DFT results

[dielectric-dependent r²SCAN hybrid on r²SCAN geometries] GaAs in #216, substitutional N on the As site at a perfect screw dislocation, Burgers vector 1/2⟨110⟩, line along ⟨110⟩, core structure: glide set, reconstructed with a double period, one defect per 16.0 Å of line (remark: the same calculation in r2SCAN missed its lab check in Si): E_b to the dislocation (q = 0, E_b > 0 attractive) = 0.64 eV